Task: estimate the r²SCAN + T-matrix and Boltzmann transport result for a Co dopant on a Ga site (Co_Ga) in GaSb-I (q = -1, S = 3/2, without phonon–carrier scattering, n_def = 1×10²⁰ cm⁻³) (remark: this method missed its lab check on dopants that give free carriers; the defect's scattering is probably a little low; leaves out scattering by the defect's spin or reorientation).
Answer: mean inverse phonon lifetime at 0.5 THz from defect-induced force-constant changes alone 0.036 ns⁻¹, mean inverse phonon lifetime at 1 THz from defect-induced force-constant changes alone 0.75 ns⁻¹, mean inverse phonon lifetime at 1.5 THz from defect-induced force-constant changes alone 7.9 ns⁻¹, mean inverse phonon lifetime at 2 THz from defect-induced force-constant changes alone 14 ns⁻¹ and mean inverse phonon lifetime at 3 THz from defect-induced force-constant changes alone 3.1 ns⁻¹